Compound	System	Functional	Remark	Result
freestanding rutile-type TiO2 (P42/mnm) nanosheet with (100) faces and a thickness of 8 cation layers	clean slab	r2SCAN+rVV10	the same calculation in HSE06 missed its lab check; the k-mesh can miss a band edge	ionization energy (IE) from the bulk VBM to the mean vacuum level of the two faces 7.71 eV
vacuum-separated Hf0.5Zr0.5O2 (101) slab containing 12 cation planes and constructed from the nonpolar orthorhombic structure (space group Pbcn)	4.9 x 5.7 x 5.2 Å reference cell for hkl, interleaved Hf and Zr planes, uncovered surfaces	one-shot HSE06 on r2SCAN+rVV10 orbitals and geometries	this method missed its lab check; the k-mesh can miss a band edge	IE from the bulk valence band edge (higher-E_vac face) 8.08 eV; ionisation energy I from bulk Ev at the face with lower E_vac 8.00 eV
a free-standing (110) film of 5 cation layers cut from cubic (Fm-3m) HfO2	bare, held to its symmetry	HSE06 on r2SCAN+rVV10 geometries	not checked against measurements; keeps its phase only while its symmetry is held; the k-mesh can miss a band edge	ionisation energy (mean of both faces) 5.57 eV; electron affinity averaged over both surfaces 1.36 eV; calculated E_gap (counting any surface states) 4.21 eV
free-standing ZrO2 slab (parent phase: monoclinic P21/c, orientation: (011), cation layers: 10)	clean slab	one-shot HSE06 on r2SCAN+rVV10 orbitals and geometries	this method missed its lab check; the k-mesh can miss a band edge	ionization energy (IE) from the bulk VBM to the mean vacuum level of the two faces 7.01 eV